Simulation summary

w-aluminium nitride, strontium substitutional on aluminum, charge +2, spin 3/2, about Cs symmetry, nucleus: Al with 4 N at 1.85 to 1.92 Å, 1.92 Å from the atom with the most spin, mean of 2 alike by r2SCAN on HSE06 geometries (remark: the ground state is unsure; the isotropic part lacks core polarization) → isotropic ²⁷Al hyperfine coupling a -8.16 MHz, axial ²⁷Al hyperfine coupling b (A∥ = a + 2b) 0.17 MHz
α-Al2O3 [R-3c], Ga on Al's site next to interstitial O, charge +1, spin 1/2, about C1 symmetry, nucleus: Al with 6 O at 1.80 to 2.03 Å, 2.77 Å from the atom with the most spin by DD-PBE0 on HSE06 geometries (remark: the isotropic part lacks core polarization) → isotropic ²⁷Al hyperfine coupling a 1.10 MHz, axial ²⁷Al hyperfine coupling b (A∥ = a + 2b) 1.30 MHz